Crystal & Symmetry & Functional & E_f [eV atom⁻¹] \\
\hline
TaRh & P4/mmm, no. 123 & PBEsol & -0.48 \\